Within DFT (r2SCAN), orthorhombic Y₂Ni₅Ga₄ (space group Fmmm, No. 69) is found to have a shortest Ni–Ga bond length of 2.34 Å and a shortest Y–Ga bond length of 3.01 Å. monoclinic ZrAu₂Zn₆ (space group C2/m, No. 12) was studied in DFT (r2SCAN), where its Zn–Zn nearest-neighbor distance equals 2.54 Å, its shortest Au–Zn bond length equals 2.62 Å and its shortest Zr–Zn bond length equals 2.83 Å. UNpO4 (space group R-3m) was studied in r2SCAN+U, where its shortest Np–O bond length equals 2.36 Å and its shortest U–O bond length equals 2.36 Å. Within r2SCAN+U, tetragonal Rb₄U₃PuO₁₂ (space group I4/mmm, No. 139) is found to have a shortest U–O bond length of 2.05 Å, a shortest Pu–O bond length of 2.22 Å and a shortest Rb–O bond length of 3.07 Å. trigonal YAlWO₆ (space group P-31c, No. 163) was studied in DFT (r2SCAN), where its shortest Al–O bond length equals 1.90 Å, its shortest W–O bond length equals 1.92 Å and its shortest Y–O bond length equals 2.30 Å. Within DFT (r2SCAN), hexagonal LaPt₄B (space group P6/mmm, No. 191) is found to have a shortest Pt–B bond length of 2.21 Å, a Pt–Pt nearest-neighbor distance of 2.75 Å and a shortest La–Pt bond length of 3.15 Å. orthorhombic Ca₃ZnO₄ (space group Pmn2₁, No. 31) was studied in DFT (r2SCAN), where its shortest Zn–O bond length equals 2.04 Å and its shortest Ca–O bond length equals 2.16 Å. Within DFT (r2SCAN), trigonal HfZrZn₂Ga₂ (space group P-3m1, No. 164) is found to have a shortest Zn–Ga bond length of 2.46 Å, a shortest Hf–Zn bond length of 2.91 Å and a shortest Zr–Ga bond length of 2.95 Å.